Hf5Si3 (space group P63/mcm, no. 193) by DFT (r2SCAN) → mass per unit volume 11.06 g/cm^3, decomposition energy ΔE_d (compound minus competing phases) 38 meV/atom, E_coh 6.51 eV atom⁻¹, DOS at E_F 0.36 per eV per atom [lab value: density = 10.83 g/cm³ (Mn5Si3 type)]